aqueous [Ru(CH3N5)(OH)2(H2O)3]⁺, octahedral, doublet, ligand bound by 1 ring N, protonated at ring N; ligand, in any protonation state: 5-aminotetrazolate
functional: B3LYP-D4/C-PCM with no outer waters
O-H bond length of the most positive H: 0.972 Å
zero-point energy: 443.9 kJ/mol
coordination number of Ru: 6

step in which adsorbed Al(CH3)3 and adsorbed TaF5 react to give adsorbed Al(CH3)3F and adsorbed TaF4 on Al-terminated Al3Ta(110)
functional: r2SCAN+rVV10//rev-vdW-DF2
remark: this method puts whole depositions too far uphill
reaction energy (each species adsorbed separately): 0.16 eV

filled β-Mn-type Mo3Pt2N, after r2SCAN structural relaxation
functional: r2SCAN
product ρλ of resistivity and mean free path (constant mean free path): 70.0 ×10⁻¹⁶ Ω m²

reaction of [VO2(OH)2]⁻ with H4SiO4 in water to give [VO2(H3SiO4)(OH)]⁻ and H2O, ligand, in any protonation state: silicate
functional: ωB97M-V/C-PCM//B3LYP-D4 with no outer waters
remark: not checked against measurements, and ωB97M-V/SMD's mean absolute error on binding constants is 8.1 log units
log10 of the equilibrium constant at 25 °C: 2.8

amorphous InZnO_x (In/Zn = 1/3), O atom (bonded to 1 In and 3 Zn at 1.98 to 2.13 Å), defect-free quenched configuration #2
functional: r2SCAN with semicore states
remark: such values missed their lab check; a learned potential made the glass
quadrupole coupling C_Q of ¹⁷O: -1.47 MHz

amorphous In-Ga-Zn oxide (In:Ga:Zn = 1:1:4), Zn atom (bonded to 4 O; 2.43 Å from the defect) at an O vacancy holding one H (charge -1; as H on metal; the missing O was bonded to 1 In, 1 Ga and 2 Zn; nearest metals Zn at 1.6 Å, In at 1.6 Å, Zn at 2.1 Å, Zn at 2.4 Å and Ga at 2.9 Å)
functional: r2SCAN
remark: not checked against measurements; a learned potential made the glass; it may ionize in a larger cell; metals trap two of the electrons, and in HSE06 such forms are almost never as stable as charge +1; without the cell's charged background, about 0.2 eV higher per unit of positive charge; with the core hole its sign may differ
initial-state Zn 1s binding-energy shift (relative to its element's mean in the defect-free film): 0.38 eV
initial-state Zn 1s binding-energy shift (relative to the same atom without the defect): 0.24 eV

beta′-AgCd
functional: r2SCAN + SOC
remark: not checked against measurements; the lattice has imaginary phonons at 295 K in one or more functionals
ballistic conductance per area (across the (001) plane): 0.828 ×10¹⁵ S/m²
ballistic conductance per area (across the (110) plane): 0.804 ×10¹⁵ S/m²
ballistic conductance per area (across the (111) plane): 0.853 ×10¹⁵ S/m²
ballistic conductance per area (mean over all planes): 0.825 ×10¹⁵ S/m²

O dangling bond with one Ge back-bond near the GeO2/Ge(001) interface (model 2), in a-GeO2 4.3 Å from interface 2, Fermi energy at the Ge valence-band edge, against the isolated H2 molecule
functional: r2SCAN
remark: one site in one model; not checked against measurements
formation energy from the H-passivated site (charge -1): 1.68 eV

the reaction RuO(PhEt)* → Ru(PhEt)* + O* on Ru(0001), PhEt: ethylbenzene
functional: r2SCAN+rVV10//rev-vdW-DF2
remark: this method puts whole depositions too far uphill
reaction energy (each species adsorbed separately): -0.60 eV

pristine MgO(100), C atom (bonded to 3 H and Si; one of 3 alike) of intact adsorbed SiMe3Cl, at a coverage of 0.71/nm²
functional: HSE06 ΔSCF on r2SCAN+rVV10 geometries
remark: not checked against measurements; at best metastable, as a reacted form is lower
core-level C 1s binding-energy shift (relative to C bonded to 3 H and Si in gaseous SiMe3Cl): -0.73 eV

gas-phase reaction In(nPr)Cl2 → InCl2 + nPr
functional: a collision-limit estimate on ωB97M-V//PBE0-D3(BJ)
remark: not checked against measurements
log10 of an upper bound on the high-pressure rate constant in s⁻¹ (200 °C): -8.5
log10 of an upper bound on the high-pressure rate constant in s⁻¹ (300 °C): -3.6
log10 of an upper bound on the high-pressure rate constant in s⁻¹ (400 °C): -0.1

gaseous WO(OH), name: hydroxooxotungsten
functional: ωB97X-D3(BJ)
harmonic wavenumber (mode 1 of 6 in ascending order): 154 cm-1
harmonic wavenumber (mode 2 of 6 in ascending order): 442 cm-1
harmonic wavenumber (mode 3 of 6 in ascending order): 516 cm-1
harmonic wavenumber (mode 4 of 6 in ascending order): 706 cm-1
harmonic wavenumber (mode 5 of 6 in ascending order): 1040 cm-1
harmonic wavenumber (mode 6 of 6 in ascending order): 3966 cm-1